At the r²SCAN+D4 level, a two-dimensional (2D) nanosheet of Tl2SrO2 (#166) (1 monolayer) shows a cleavage energy of 0.28 J/m².
At the vdW-DF3-opt2 level, a sheet of Hf3S4SeTe (Cm) (1 layer) shows a cleavage energy of 0.31 J/m².
According to rev-vdW-DF2, a two-dimensional (2D) nanosheet of Zn2PbSrO2S2 (#156) (2 layers thick) has a cleavage energy of 2.33 J/m².
According to rVV10, a two-dimensional (2D) nanosheet of As2OS2 (#1) (1 monolayer) has a cleavage energy of 0.39 J/m².
At the DFT-LDA level, a sheet of 1T-PtSe2 (P-3m1) (1 layer) shows a cleavage energy of 0.39 J/m².
According to r²SCAN+D3(BJ), a sheet of In2Ga2Se5Te (Cm) (1 layer) has a cleavage energy of 0.30 J/m².
At the rev-vdW-DF2 level, a two-dimensional (2D) nanosheet of WTe2 (#187) (2 layers thick) shows a cleavage energy of 0.28 J/m².
At the DFT-LDA level, a sheet of Hf2PSe2 (R-3m) (2 layers) shows a cleavage energy of 0.30 J/m².
At the DFT-LDA level, a two-dimensional (2D) nanosheet of AsSeCl (#186) (5 layers thick) shows a cleavage energy of 0.35 J/m².
At the r²SCAN+D3(BJ) level, a sheet of TaSe2H (R3m) (1 layer) shows a cleavage energy of 0.42 J/m².
According to HSE06+D3(BJ), a two-dimensional (2D) nanosheet of Nb2TiSnS8 (#5) (1 monolayer) has a cleavage energy of 0.65 J/m².
At the r²SCAN+D4 level, a two-dimensional (2D) nanosheet of Bi2Te3 (#160) (3 layers thick) shows a cleavage energy of 0.25 J/m².
At the rVV10 level, a sheet of ZrSn4S10 (C2/m) (2 layers) shows a cleavage energy of 0.38 J/m².
At the PET-OMat-S+D3(BJ) (machine-learned potential) level, a two-dimensional (2D) nanosheet of CuSe2Cl (#14) (2 layers thick) shows a cleavage energy of 0.38 J/m².
At the DFT-LDA level, a two-dimensional (2D) nanosheet of HfSSe (#11) (2 layers thick) shows a cleavage energy of 0.21 J/m².
According to MACE-MPA-0+D3(BJ) (machine-learned potential), a two-dimensional (2D) nanosheet of SbSeO (#5) (1 monolayer) (remark: doubtful) has a cleavage energy of 0.59 J/m².